Calculated properties

Formula  Space group  System  Functional  Remark  Step energy per repeat unit at the midpoint of the pure-element chemical potential limits [meV]  Formation energy per unit length of step edge (chemical potentials centered between the pure-element bounds) [meV/Å]  Step energy per repeat unit under Ti-rich conditions (Δμ_Ti = 0 relative to elemental Ti) [meV]  Step energy per repeat unit under N-rich conditions (Δμ_N = 0 relative to elemental N) [meV]
TiN  Fm-3m  type-B close-packed step edge with a triangular microfacet on the Ti-terminated (111) face, unreconstructed, one layer high, from the vicinal (553) surface with terraces 11.2 Å wide, lowest-energy edge termination in PBEsol at midway chemical potentials, whose least coordinated atom is Ti with 3 neighbours, with 0.67 more N atoms per period than the crystal and its terraces would have  LDA on rescaled PBEsol geometries  the same calculation in r2SCAN+rVV10 missed its lab check; the unreconstructed terrace may be unstable against steps  -564  -190.8  888  -2016